* aqueous oxidation of the Ge-Ge bond of GeH3-GeH3 (a cluster model of germanium) by H2O2 with HCl, one-step oxidation by 1 molar preassociated etchant with 3 added explicit waters: r²SCAN-D4/SMD//B3LYP-D4 (remark: this method missed its lab check; ωB97M-V's barriers for Ge and SiGe are far above those from measured etch rates) Gibbs free energy of activation ΔG‡ at 25 °C for the greatest climb from the reactants or any previously reached minimum 99.0 kJ mol⁻¹, log10 k (Eyring, per bond, k in s⁻¹, 25 °C, 1 M preassociated etchant) -4.5
* cation–anion co-doped tetragonal Hf0.5Zr0.5O2 (P42/nmc) with Al on 6.25% of cation sites and Cl on 3.12% of anion sites, zero external stress, random alloy modelled by one Hf15Zr15Al2O62Cl2 SQS: DFT (LDA) (remark: the same calculation in r2SCAN+rVV10 missed its lab check) energy difference from the polar Pca2_1 phase, E − E(Pca2_1) 20.5 meV per formula unit
* Si3H8* → SiH3SiH2SiH2* + H* on a CoSi(100) slab (Co/Si-terminated) with a preadsorbed EtCp coverage of 1.9 nm⁻², 1.56 nm² of surface per periodic cell: harmonic transition-state theory on r²SCAN+rVV10//rev-vdW-DF2 (remark: the same calculation in rev-vdW-DF2 missed its lab check on clean surfaces' barriers; it may split as it lands; the barrier may be too low, as DFT didn't follow the whole path; the slab's lower magnetic state isn't used) log10(kf/s⁻¹) at 200 °C 8.3, log10(kf/s⁻¹) at 300 °C 9.2, log10(kf/s⁻¹) at 400 °C 9.9
* CuAl2 (copper dialuminide) (space group I4/mcm), random distribution of Ag on the Al sublattice, defect-to-lattice-site ratio 11.9:100, corresponding to 18% of the aluminum positions: DFT-PBEsol r.m.s. atomic displacement √⟨u²⟩ relative to the lattice sites 0.11 Å, peak principal strain w.r.t. the perfect crystal of equal volume, any cell, error up to 2 percentage points 2.5 %
* Ge(001)-(2×1) with all other surface sites capped by H, reaction CH3* + H* → CH4(g) (recombinative desorption) at facing atoms of two dimer rows (Ge-CH3 and Sn-H), cell cross-section 2.56 nm² parallel to the surface: RPBE//r²SCAN+rVV10 (remark: r2SCAN+rVV10 missed its lab check on barriers) activation energy Ea 1.93 eV, reverse barrier from the adsorbed products 1.30 eV
* TaN (tantalum nitride) (space group P-6m2), (10-10) cleavage through a layer of substitutional F on N sites, WC-type structure, 2.95 F per nm² or 1 per 4 primitive surface cells, neutral cell, cleaved between planes 1.70 Å apart, N-terminated on one side and Ta-terminated on the other: DFT-r2SCAN (remark: r2SCAN probably overstates the clean faces' magnetism) rigid decohesion energy at an opening of 2.2 Å 4.142 J/m2, unrelaxed W_sep at large separation 4.255 J/m2
* the reaction HCOOH* → CHOH* + O* on Ru(0001) precovered with 2.5 acac per nm², 1.59 nm² cell, acac: acetylacetonate: harmonic transition-state theory on RPBE//rev-vdW-DF2 log10 of the reverse reaction rate per site in s⁻¹ at unit coverages and 300 °C 1.2
* adsorbed CF2 on clean GaP(110), molecular adsorbate, areal density 0.80 nm⁻²: r²SCAN+rVV10 (remark: a bond of the surface opens) shortest C(adsorbate)-Ga(surface) bond length 1.98 Å, shortest C(adsorbate)-P(surface) bond length 1.90 Å, maximum change in C–F bond length upon adsorption 0.094 Å
* In2O3(111) (bixbyite, clean surface), surface In atom (bonded to 5 O, and to I of the adsorbate; 0.8 Å below the adsorbate-free surface's top heavy atom) beside reacted SiH2I2 (split into H2ISi (on O) and I (on In)), coverage 0.56 × 10¹⁴ cm⁻²: r²SCAN ΔSCF on r²SCAN+rVV10 geometries (remark: its lab check passed, but had no case like this; its calibration, in a metal, may not carry over; other products may be lower) In 3d5/2 binding energy (referenced to the vacuum level of the adsorbate-free surface, calibrated to one measured line) 449.22 eV
* H_i near the SiO2/Si0.5Ge0.5(001) interface, Si0.5Ge0.5 strained to Si, depth of 0.4 Å in amorphous SiO2 from interface 2, 1 Si neighbor(s) in charge state +1, 1 Si neighbor(s) in charge state -1: TASK (remark: one site in one model; shallow levels aren't counted; includes a wider rearrangement of the stack; its rebonding leaves an atom further out short of a bond; its depth differs with its charge) lowest-energy charge state with the Fermi level at the Si0.5Ge0.5 valence band edge 1 e, lowest-energy charge state with the Fermi level at the Si0.5Ge0.5 CBM -1 e
* Al(CH3)3 on Al/Ni-terminated NiAl(110) + 1.2 iPr-dad/nm² precoverage, 1.64 nm² cell, iPr-dad: 1,4-diisopropyl-1,4-diazabutadiene: RPBE//rev-vdW-DF2 (remark: the same calculation in rev-vdW-DF2 missed its lab check on clean surfaces; the clean surface's cell may differ in width) change in adsorption energy relative to the clean surface (positive = weaker binding) 0.42 eV
* hydroxylated Al2O3(0001) of the α phase, with 15.3 bridging OH groups per nm², reaction O-H* + Ge2H6 → O-GeH3* + GeH4 (first ligand exchange; GeH3 = germyl), calculated in a cell of 1.37 square nanometers: transition-state theory on HSE06-D3(BJ)//r²SCAN+rVV10 (remark: r2SCAN+rVV10 missed its lab check on barriers) log10 of the barrier-crossing rate in s⁻¹ per vacant site from the gas phase at 100 °C and 1 Torr -15.5, log10 of the barrier-crossing rate in s⁻¹ per vacant site from the gas phase at 200 °C and 1 Torr -12.0, log10 of the barrier-crossing rate in s⁻¹ per vacant site from the gas phase at 300 °C and 1 Torr -9.6, log10 of the barrier-crossing rate in s⁻¹ per vacant site from the gas phase at 400 °C and 1 Torr -7.9, log_10 k(100 °C) for barrier crossing by the adsorbed reactant (k in s⁻¹) -11.0, log_10 k(200 °C) for barrier crossing by the adsorbed reactant (k in s⁻¹) -6.1